ZrCl4 (space group P2/c), at 300 K by r²SCAN+rVV10 -> κ-weighted median phonon group velocity for transport along the least conductive direction 1.2 km s⁻¹, median heat-carrier lifetime in the least thermally conductive direction 5.7 ps
Nd2O2(CN2) (space group P-3m1, no. 164), 300 K by r2SCAN -> median group velocity of heat-carrying phonons along the direction of highest thermal conductivity 2.2 km s⁻¹, median phonon lifetime (heat-carrying modes, κ_max direction) 10 ps
WMoS4 (space group P-3m1), at 600 K by r²SCAN+rVV10 -> κ-weighted median phonon group velocity for transport along the least conductive direction 1.5 km s⁻¹, median heat-carrier lifetime in the least thermally conductive direction 67 ps
IrSF (space group R3m), at 600 K by r²SCAN+rVV10 -> median group velocity of heat-carrying phonons along the direction of highest thermal conductivity 2.5 km s⁻¹, median phonon lifetime (heat-carrying modes, κ_max direction) 12 ps
Ho2O2(SO4) (space group C2/c, no. 15), 300 K by r2SCAN -> median group velocity of heat-carrying phonons along the direction of highest thermal conductivity 1.8 km s⁻¹, median phonon lifetime (heat-carrying modes, κ_max direction) 5.1 ps
orthorhombic PdSe2, 300 K by r²SCAN+rVV10 -> median group velocity of heat-carrying phonons along the direction of highest thermal conductivity 2.0 km s⁻¹, median phonon lifetime (heat-carrying modes, κ_max direction) 19 ps
MgTiO3 (space group P-1, no. 2), 600 K by r2SCAN -> median group velocity of heat-carrying phonons along the direction of highest thermal conductivity 3.4 km s⁻¹, median phonon lifetime (heat-carrying modes, κ_max direction) 4.5 ps
NaMnP (space group P4/nmm, no. 129), 300 K by r2SCAN -> κ-weighted median phonon group velocity for transport along the least conductive direction 1.9 km s⁻¹, median heat-carrier lifetime in the least thermally conductive direction 12 ps
WTeSe (space group P-6m2, no. 187), 300 K by r²SCAN+rVV10 -> κ-weighted median phonon group velocity for transport along the least conductive direction 1.3 km s⁻¹, median heat-carrier lifetime in the least thermally conductive direction 110 ps
Ag2NiF4 (space group Pbam, no. 55), 300 K by r²SCAN+U -> median group velocity of heat-carrying phonons along the direction of highest thermal conductivity 1.5 km s⁻¹, median phonon lifetime (heat-carrying modes, κ_max direction) 0.96 ps
CuGeF6 (space group P-1, no. 2), 600 K by r2SCAN -> κ-weighted median phonon group velocity for transport along the least conductive direction 1.8 km s⁻¹, median heat-carrier lifetime in the least thermally conductive direction 2.2 ps
SrCu2O3 (space group Cmmm, no. 65), 300 K by r2SCAN -> κ-weighted median phonon group velocity for transport along the least conductive direction 2.0 km s⁻¹, median heat-carrier lifetime in the least thermally conductive direction 7.2 ps
MnO2 (space group P42/m, no. 84), 600 K by r²SCAN+U -> median group velocity of heat-carrying phonons along the direction of highest thermal conductivity 3.8 km s⁻¹, median phonon lifetime (heat-carrying modes, κ_max direction) 6.3 ps
Ba2LaInS5 (space group Cmc21), at 600 K by r²SCAN+rVV10 -> κ-weighted median phonon group velocity for transport along the least conductive direction 1.3 km s⁻¹, median heat-carrier lifetime in the least thermally conductive direction 3.8 ps
BiInSe3 (space group R3m, no. 160), 300 K by r²SCAN+rVV10 -> median group velocity of heat-carrying phonons along the direction of highest thermal conductivity 1.2 km s⁻¹, median phonon lifetime (heat-carrying modes, κ_max direction) 6.2 ps
K2B2Se7 (space group C2/c), at 600 K by r²SCAN+rVV10 -> median group velocity of heat-carrying phonons along the direction of highest thermal conductivity 1.4 km s⁻¹, median phonon lifetime (heat-carrying modes, κ_max direction) 4.5 ps
RbHoO2 (space group R-3m, no. 166), 600 K by r2SCAN -> median group velocity of heat-carrying phonons along the direction of highest thermal conductivity 1.9 km s⁻¹, median phonon lifetime (heat-carrying modes, κ_max direction) 3.4 ps
CuGeO3 (space group C2/m), at 300 K by r²SCAN+rVV10 -> κ-weighted median phonon group velocity for transport along the least conductive direction 1.7 km s⁻¹, median heat-carrier lifetime in the least thermally conductive direction 19 ps
CsYZnTe3 (space group Cmcm), at 300 K by r²SCAN+rVV10 -> κ-weighted median phonon group velocity for transport along the least conductive direction 0.76 km s⁻¹, median heat-carrier lifetime in the least thermally conductive direction 12 ps
Pr2O2Te (space group I4/mmm, no. 139), 600 K by r2SCAN -> median group velocity of heat-carrying phonons along the direction of highest thermal conductivity 1.9 km s⁻¹, median phonon lifetime (heat-carrying modes, κ_max direction) 3.1 ps
BiInTe (space group Pnma, no. 62), 300 K by r²SCAN+rVV10 -> κ-weighted median phonon group velocity for transport along the least conductive direction 0.74 km s⁻¹, median heat-carrier lifetime in the least thermally conductive direction 46 ps
NaDyS2 (space group R-3m, no. 166), 300 K by r2SCAN -> median group velocity of heat-carrying phonons along the direction of highest thermal conductivity 1.7 km s⁻¹, median phonon lifetime (heat-carrying modes, κ_max direction) 8.2 ps
P-Cu2MoS4, 600 K by r²SCAN+rVV10 -> κ-weighted median phonon group velocity for transport along the least conductive direction 1.3 km s⁻¹, median heat-carrier lifetime in the least thermally conductive direction 17 ps
BiAl2Se4 (space group P4/nnc, no. 126), 300 K by r²SCAN+rVV10 -> median group velocity of heat-carrying phonons along the direction of highest thermal conductivity 1.8 km s⁻¹, median phonon lifetime (heat-carrying modes, κ_max direction) 26 ps
MnSb2O6 (space group P-31m), at 300 K by r²SCAN+U -> κ-weighted median phonon group velocity for transport along the least conductive direction 1.9 km s⁻¹, median heat-carrier lifetime in the least thermally conductive direction 12 ps
dolomite-type BaTi(BO3)2 (space group R-3, no. 148), 300 K by r2SCAN -> median group velocity of heat-carrying phonons along the direction of highest thermal conductivity 2.6 km s⁻¹, median phonon lifetime (heat-carrying modes, κ_max direction) 0.66 ps
Ga3AlSe4 (space group P63mc, no. 186), 300 K by r²SCAN+rVV10 -> median group velocity of heat-carrying phonons along the direction of highest thermal conductivity 1.8 km s⁻¹, median phonon lifetime (heat-carrying modes, κ_max direction) 40 ps
TaNiS5 (space group Cmcm, no. 63), 300 K by r²SCAN+rVV10 -> κ-weighted median phonon group velocity for transport along the least conductive direction 1.8 km s⁻¹, median heat-carrier lifetime in the least thermally conductive direction 84 ps
MgAs2O4 (space group P42/mbc, no. 135), 300 K by r2SCAN -> κ-weighted median phonon group velocity for transport along the least conductive direction 2.2 km s⁻¹, median heat-carrier lifetime in the least thermally conductive direction 17 ps
Nb3SBr7 (space group P3m1, no. 156), 600 K by r²SCAN+rVV10 -> κ-weighted median phonon group velocity for transport along the least conductive direction 1.4 km s⁻¹, median heat-carrier lifetime in the least thermally conductive direction 18 ps
2H-MoSe2 (space group P63/mmc), at 600 K by r²SCAN+rVV10 -> κ-weighted median phonon group velocity for transport along the least conductive direction 1.1 km s⁻¹, median heat-carrier lifetime in the least thermally conductive direction 30 ps
LuCuO3 (space group Pnma), at 300 K by r2SCAN -> median group velocity of heat-carrying phonons along the direction of highest thermal conductivity 2.3 km s⁻¹, median phonon lifetime (heat-carrying modes, κ_max direction) 9.7 ps